Formula  Symmetry  Case  Method  Remark  Surface energy γ [J/m2]
NiFe2Se4  C2/m  (001) surface, 10.4 Å film  PET-OMat-S (machine-learned potential)  -  0.99
CdZn2Te3 (100) surface  Cmc2_1  13.1 Å film  r²SCAN  -  0.26
V3CoNi2 (101) surface  P4/mmm  9.8 Å film  HSE  doubtful: it includes the strain energy of another functional's geometry  3.20
Sc5Ru4Ga (101) surface  P4/mmm  9.4 Å film  LDA  doubtful: it includes the strain energy of another functional's geometry  2.37